Simulation summary

La2PbSnO6 in R3 by MACE-MPA-0 (machine-learned potential) → E_f -2.55 eV atom⁻¹
Mn5CuGe2 in Amm2 by DFT-r2SCAN → E_f -0.05 eV atom⁻¹
Ti6Zn7 in R-3m by MACE-MPA-0 (machine-learned potential) → E_f -0.16 eV atom⁻¹
Ta5TiWCo5 in Cm by MACE-MPA-0 (machine-learned potential) (remark: not the ground state; doubtful: it relaxed to a cell whose proportions differ from the given one's by over 8%) → E_f -0.15 eV atom⁻¹